Ba2SrBr6 (P-62m) was studied in PBEsol, where its θD from the mean sound velocity equals 181.7 K.

orthorhombic CdZn2STe2 (C222, #21) was studied in PBEsol, where its θD from the mean sound velocity equals 230.6 K.

monoclinic Cu2CdSiSSe3 (Cm, #8) was studied in PBEsol, where its θD from the mean sound velocity equals 270.2 K and its hole conductivity effective mass (directional harmonic mean) equals 0.256 m0.

monoclinic Ga7P2As3Sb2 (Cm, #8) was studied in PET-MAD-S 1.6+D3(BJ) (machine-learned potential), where its θD from the mean sound velocity equals 322.9 K.

orthorhombic CaNiSi2 (Cmcm, #63) was studied in HISS, where its θD from the mean sound velocity equals 518.0 K.

Within PBEsol, monoclinic Cs2BaZn2Te4 (C2/m, #12) is found to have a θD from the mean sound velocity of 142.7 K.

SnSi5 (Fmm2) was studied in MACE-MPA-0 (machine-learned potential), where its θD from the mean sound velocity equals 324.8 K.

Within r2SCAN, tetragonal Tl2MnSnTe4 (I-42m, #121) is found to have a θD from the mean sound velocity of 139.6 K.

LaPdCuZn (R3m) was studied in PBEsol, where its θD from the mean sound velocity equals 244.8 K.

cubic LaPd4Zn (F-43m, #216) was studied in SevenNet-0 (machine-learned potential), where its θD from the mean sound velocity equals 161.1 K.

Within PBEsol, monoclinic IrCu11 (C2/m, #12) is found to have a θD from the mean sound velocity of 352.0 K.

Within PBEsol, Sc2SbS (R-3m) is found to have a θD from the mean sound velocity of 385.4 K.